Calculated properties

formula  space group  functional  volume [Å³ per atom]
tetragonal PbLa2Ge2  No. 127  MS-PBEl  26.9
triclinic Ni6FeCo2  No. 2  EAM (force field)  11.0
orthorhombic GaRu2V2  No. 63  PBEsol  13.2
rhombohedral TaAl2NaO6  No. 148  PBEsol0  10.7
monoclinic Ga5Ir2Ba  No. 12  HSE06  20.6
Ti3WO8  P2  r2SCAN  10.6
rhombohedral Zn6S5Se  No. 146  PBEsol  19.7
Sr3Tl6AsP5  Cm  r2SCAN  28.3